Compound; Space group; System; Method; Remark; Electron-phonon mass enhancement parameter λ; 300 K electron mean free path [nm]
GaP2; Pa-3; -; GGA-PBEsol; -; 0.463; 7.012
YNi4Si; Cmmm; -; GGA-PBEsol; -; 0.265; 8.312
WTa2Mo3; Cmm2; -; r²SCAN; -; 0.279; 14.36
Al6CuRh; Cmmm; -; r²SCAN; -; 0.456; 11.07
Y2Sc; Cmcm; on the lattice of La2Sc; r²SCAN; doubtful; 0.735; 1.403
AlSr; Cmcm; -; r²SCAN; -; 0.311; 5.840
AgAl5; Pmmm; -; r²SCAN; -; 0.455; 15.04
InLaScZn; F-43m; -; r²SCAN; -; 0.448; 3.547